Simulation summary

## Ru self-diffusion along the Σ13 (31-40)[0001] symmetric tilt grain boundary in hcp Ru
r2SCAN meta-GGA results
remark: this method missed its lab check; may depend on the cell's width
Ru self-interstitial migration energy along [57̄20]: 0.92 eV